First-principles data

BaCaSb in No. 139; r2SCAN; maximum zone-centre phonon frequency ω_max of the modelled cell: 215.8 1/cm
Al5NAs4 in No. 44; r2SCAN; maximum zone-centre phonon frequency ω_max of the modelled cell: 658.6 1/cm
V (vanadium) in No. 229; r2SCAN; maximum zone-centre phonon frequency ω_max of the modelled cell: 267.5 1/cm; polycrystalline Poisson's ratio ν (Hill average): 0.427; speed of sound (longitudinal, polycrystalline): 6.073 km/s; transverse sound velocity v_t of the polycrystalline aggregate: 2.172 km/s; elastic Debye temperature θ_D: 310.1 K; vs lab value: Poisson's ratio = 0.365 (isotropic mean value), longitudinal speed of sound = 6 km/s (polycrystal, 293 K), transverse speed of sound = 2774 m/s (293 K), Debye temperature = 383 K (A2)
CaMgInZn3 in No. 139; r2SCAN; maximum zone-centre phonon frequency ω_max of the modelled cell: 215.1 1/cm
In2GeS in No. 122; HSE06; maximum zone-centre phonon frequency ω_max of the modelled cell: 246.6 1/cm
ordered Cd0.5Zn0.5Te in No. 8; SevenNet-0 (machine-learned potential); maximum zone-centre phonon frequency ω_max of the modelled cell: 157.1 1/cm
Ge4AsP3Se4 in No. 1; rVV10; maximum zone-centre phonon frequency ω_max of the modelled cell: 384.1 1/cm; alloy formation enthalpy from the C2/m parent compounds GeAsSe and GePSe: 3.313 meV per atom
CaZnOS in P3m1; LC-ωPBE; maximum zone-centre phonon frequency ω_max of the modelled cell: 560.2 1/cm
ordered In0.5Al0.25Ga0.25P0.25As0.75 in No. 8; optPBE-vdW; maximum zone-centre phonon frequency ω_max of the modelled cell: 367.6 1/cm
ordered Cu2SiS2Te0.5Se0.5 in No. 8; r2SCAN; maximum zone-centre phonon frequency ω_max of the modelled cell: 540.0 1/cm; alloy formation enthalpy from the Imm2 parent compounds Cu2SiS2Se and Cu2SiS2Te: 2.981 meV per atom
LaAlS2 in No. 31; HSE06; maximum zone-centre phonon frequency ω_max of the modelled cell: 419.2 1/cm
RbNbO3 (rubidium niobate) in No. 99; HSE06; maximum zone-centre phonon frequency ω_max of the modelled cell: 922.2 1/cm